{"formula": "third transition state in the aqueous cleavage of the Si-As bond of SiH2(OH)-AsH2 (a cluster model of arsenic-doped silicon) by F⁻ with NH4⁺", "case": "3 further explicit waters, etchant at 1 mol/L, its parts already together, associative path; at this point: H transfer", "xc": "ωB97M-V/SMD//B3LYP-D4", "intrinsic atomic orbital charge on the central Si [e]": 1.43, "intrinsic atomic orbital charge on the leaving As [e]": -0.43}
{"formula": "third transition state in the aqueous cleavage of the Si-Si bond of SiH(OH)-SiH2 in the ring SiH(OH)(SiH2)5 (a cluster model of amorphous silicon) by OH⁻", "case": "3 further explicit waters, etchant at 1 mol/L, associative path; at this point: H transfer", "xc": "ωB97M-V/SMD//B3LYP-D4", "intrinsic atomic orbital charge on the central Si [e]": 1.24, "intrinsic atomic orbital charge on the leaving Si [e]": -0.08}
{"formula": "the second intermediate in the aqueous cleavage of the Si-Ge bond of Si(GeH3)(OH)2-GeH3 (a cluster model of SiGe) by OH⁻", "case": "6 further explicit waters, etchant at 1 mol/L, associative path; at this point: with the bond broken and a new group on the center", "xc": "ωB97M-V/SMD//B3LYP-D4", "intrinsic atomic orbital charge on the central Si [e]": 1.55, "intrinsic atomic orbital charge on the leaving Ge [e]": -0.39}
{"formula": "third transition state of the Si-Ge bond rupture mechanism in the wet etching of SiGe by aqueous OH⁻ (cluster model Si(GeH3)(OH)2-GeH3)", "case": "1 further explicit water, etchant at 1 mol/L, associative path; at this point: H transfer", "xc": "ωB97M-V/SMD//B3LYP-D4", "intrinsic atomic orbital charge on the central Si [e]": 1.58, "intrinsic atomic orbital charge on the leaving Ge [e]": -0.11}
{"formula": "fourth transition state in the aqueous cleavage of the Si-Sb bond of SiF3-SbH2 (a cluster model of antimony-doped silicon) by F⁻", "case": "3 further explicit waters, etchant at 1 mol/L, associative path; at this point: H transfer", "xc": "ωB97M-V/SMD//B3LYP-D4", "intrinsic atomic orbital charge on the central Si [e]": 2.07, "intrinsic atomic orbital charge on the leaving Sb [e]": -0.32}
{"formula": "the second intermediate in the aqueous cleavage of the Si-Si bond of Si(SiH3)F2-SiH3 (a cluster model of silicon) by water", "case": "6 further explicit waters, in pure water, associative path; at this point: with the bond broken and a new group on the center", "xc": "ωB97M-V/SMD//B3LYP-D4", "intrinsic atomic orbital charge on the central Si [e]": 1.62, "intrinsic atomic orbital charge on the leaving Si [e]": -0.22, "Si-O Wiberg bond order (new bond)": 0.81}